Q: What does G0W0+BSE give for monoclinic Cl (#14)?
A: The exciton binding energy (lowest direct state) is 2.063 eV, the lowest bright exciton energy is 4.588 eV and the n(589 nm) with excitonic effects is 1.917.

Q: What does HSE06+BSE give for orthorhombic Ta<sub>2</sub>O<sub>5</sub> (#65) (+1.8% shear strain between [100] and [010])?
A: The exciton binding energy (lowest direct state) is 0.458 eV and the n(589 nm) with excitonic effects is 2.333.
As measured, unstrained Ta2O5 (phase not stated) has a refractive index of 2.24 (single crystal, at 514.5 nm).

Task: estimate the HSE06+BSE result for MgB2SiO6 (R-3).
Answer: exciton binding energy (lowest direct state) 1.168 eV, lowest bright exciton energy 7.096 eV and n(589 nm) with excitonic effects 1.822

Task: estimate the HSE06+BSE result for orthorhombic CaO<sub>2</sub> (#71) (-2.25% biaxial strain in the (100) plane, other dimensions held).
Answer: exciton binding energy (lowest direct state) 2.077 eV

Task: estimate the G0W0+BSE result for NaBrF2 (P63/mmc).
Answer: exciton binding energy (lowest direct state) 2.677 eV and n(589 nm) with excitonic effects 1.535

Task: estimate the HSE06+BSE result for KSnAlF6 (P1).
Answer: exciton binding energy (lowest direct state) 1.394 eV, lowest bright exciton energy 4.745 eV and n(589 nm) with excitonic effects 1.746

Q: What does HSE06+BSE give for trigonal BaRbSbCl<sub>6</sub> (#149)?
A: The exciton binding energy (lowest direct state) is 1.290 eV, the lowest bright exciton energy is 3.211 eV and the n(589 nm) with excitonic effects is 1.981.

Task: estimate the G0W0+BSE result for LiSc2TaO6 (R3).
Answer: exciton binding energy (lowest direct state) 1.135 eV, lowest bright exciton energy 5.296 eV and n(589 nm) with excitonic effects 2.111

Task: estimate the G0W0+BSE result for dehydroxylated pyrophyllite (Al2Si4O11) (P-1) (+2.25% biaxial strain in the (001) plane, other dimensions held).
Answer: exciton binding energy (lowest direct state) 1.122 eV, lowest bright exciton energy 5.953 eV and n(589 nm) with excitonic effects 1.578

Q: What does HSE06+BSE give for TlHPbF6 (P1)?
A: The exciton binding energy (lowest direct state) is 1.051 eV and the lowest bright exciton energy is 1.819 eV.

Q: What does HSE06+BSE give for Sc2Si2O7 (P21/c)?
A: The exciton binding energy (lowest direct state) is 1.234 eV, the lowest bright exciton energy is 5.624 eV and the n(589 nm) with excitonic effects is 1.888.
Measurements on Sc2Si2O7 (C2/m) find a refractive index of 1.754 (at 589 nm, least principal value).

Task: estimate the HSE06+BSE result for trigonal ZrIn<sub>2</sub>F<sub>6</sub> (#164).
Answer: exciton binding energy (lowest direct state) 0.772 eV, lowest bright exciton energy 3.579 eV and n(589 nm) with excitonic effects 2.224

Q: What does HSE06+BSE give for triclinic C<sub>2</sub>BrNO (#2) (at 1.5 GPa)?
A: The exciton binding energy (lowest direct state) is 3.020 eV and the lowest bright exciton energy is 2.726 eV.

Task: estimate the HSE06+BSE result for perovskite KMgF3 (Pm-3m).
Answer: exciton binding energy (lowest direct state) 1.588 eV, lowest bright exciton energy 8.392 eV and n(589 nm) with excitonic effects 1.466
As measured, it has a refractive index of 1.392 (at 589 nm).

Q: What does HSE06+BSE give for tetragonal CuCsC<sub>2</sub> (#131) (+1.5% uniaxial strain along [110], other dimensions held)?
A: The exciton binding energy (lowest direct state) is 0.743 eV.

Q: What does G0W0+BSE give for monoclinic HfK<sub>2</sub>Cl<sub>2</sub>I<sub>4</sub> (#12) (-1.2% uniaxial strain along [001])?
A: The exciton binding energy (lowest direct state) is 0.980 eV, the lowest bright exciton energy is 3.553 eV and the n(589 nm) with excitonic effects is 1.982.

Q: What does HSE06+BSE give for La2Br4ICl (Amm2) (at 4 GPa) (remark: doubtful)?
A: The exciton binding energy (lowest direct state) is 0.527 eV and the n(589 nm) with excitonic effects is 2.299.

Task: estimate the G0W0+BSE result for trigonal LaBaNaBr<sub>6</sub> (#143) (remark: doubtful).
Answer: exciton binding energy (lowest direct state) 0.960 eV, lowest bright exciton energy 5.556 eV and n(589 nm) with excitonic effects 1.927

Task: estimate the HSE06+BSE result for trigonal AlB<sub>5</sub>N<sub>6</sub> (#156) (+2.25% biaxial strain in the (0001) plane).
Answer: exciton binding energy (lowest direct state) 0.743 eV, lowest bright exciton energy 5.923 eV and n(589 nm) with excitonic effects 2.154

Q: What does HSE06+BSE give for tetragonal MgCsRbBrCl<sub>3</sub> (#107) (+1% biaxial strain in the (001) plane)?
A: The exciton binding energy (lowest direct state) is 0.923 eV, the lowest bright exciton energy is 4.900 eV and the n(589 nm) with excitonic effects is 1.810.

Q: What does HSE06+BSE give for trigonal LiCsGeF<sub>6</sub> (#149) (on the lattice of RbLiGeF6)?
A: The exciton binding energy (lowest direct state) is 2.748 eV, the lowest bright exciton energy is 6.685 eV and the n(589 nm) with excitonic effects is 1.514.

Q: What does HSE06+BSE give for vacancy-ordered double perovskite TiRb<sub>2</sub>Cl<sub>6</sub>?
A: The exciton binding energy (lowest direct state) is 1.953 eV and the lowest bright exciton energy is 2.030 eV.

Task: estimate the HSE06+BSE result for tetragonal TaNa<sub>2</sub>CsS<sub>4</sub> (#121).
Answer: exciton binding energy (lowest direct state) 1.304 eV and lowest bright exciton energy 2.594 eV

Task: estimate the HSE06+BSE result for orthorhombic TiNa<sub>2</sub>O<sub>3</sub> (#44).
Answer: exciton binding energy (lowest direct state) 1.709 eV, lowest bright exciton energy 3.551 eV and n(589 nm) with excitonic effects 2.016

Q: What does HSE06+BSE give for ZnSnF6 (Fm-3m)?
A: The exciton binding energy (lowest direct state) is 1.179 eV and the n(589 nm) with excitonic effects is 1.502.

Q: What does HSE06+BSE give for monoclinic ThCs<sub>2</sub>I<sub>2</sub>Br<sub>4</sub> (#12) (remark: doubtful)?
A: The exciton binding energy (lowest direct state) is 1.481 eV, the lowest bright exciton energy is 3.503 eV and the n(589 nm) with excitonic effects is 2.044.

Task: estimate the HSE06+BSE result for tetragonal NbLaBa<sub>2</sub>O<sub>6</sub> (#87) (+1.6% uniaxial strain along [100], other dimensions held) (remark: doubtful).
Answer: exciton binding energy (lowest direct state) 0.620 eV and n(589 nm) with excitonic effects 2.233

Task: estimate the G0W0+BSE result for MgSc2GeO6 (R-3).
Answer: exciton binding energy (lowest direct state) 0.781 eV, lowest bright exciton energy 7.123 eV and n(589 nm) with excitonic effects 1.972

Q: What does HSE06+BSE give for monoclinic NaAsTi<sub>2</sub>O<sub>6</sub> (#12)?
A: The exciton binding energy (lowest direct state) is 0.458 eV, the lowest bright exciton energy is 2.796 eV and the n(589 nm) with excitonic effects is 2.534.

Task: estimate the G0W0+BSE result for KBrCl2 (P63/mmc).
Answer: exciton binding energy (lowest direct state) 3.078 eV and n(589 nm) with excitonic effects 1.645

Q: What does HSE06+BSE give for monoclinic Y<sub>2</sub>MgF<sub>8</sub> (#12) (-1.5% uniaxial strain along [010])?
A: The exciton binding energy (lowest direct state) is 2.252 eV, the lowest bright exciton energy is 7.695 eV and the n(589 nm) with excitonic effects is 1.586.

Q: What does HSE06+BSE give for rhombohedral CuKCl<sub>2</sub> (#166) (+2% biaxial strain in the (0001) plane, other dimensions held)?
A: The exciton binding energy (lowest direct state) is 2.688 eV and the lowest bright exciton energy is 3.703 eV.